Simulation summary

LDA predicts that ordered Sn0.125Si0.875 (Pm) ((100) plane strained biaxially by +1.5%) has an energy relative to the unstrained cell of 6.137 meV/atom and a mean in-plane stress, positive in tension of 3.039 GPa.

PET-OMat-S (machine-learned potential) gives Co2Ni (Cm) (+2% uniaxial strain parallel to [001]) an energy relative to the unstrained cell of 2.911 meV/atom and a uniaxial stress, positive in tension of 4.307 GPa.

PBEsol gives ordered Sn0.5625Si0.4375 (Cm) ((001) plane strained biaxially by +1.2%) an energy relative to the unstrained cell of 2.067 meV/atom and a mean in-plane stress, positive in tension of 1.024 GPa.

PBE gives Ta3NbAs3P (C2) (+2.4% biaxial strain in the (001) plane) an energy relative to the unstrained cell of 23.21 meV/atom and a mean in-plane stress, positive in tension of 8.642 GPa.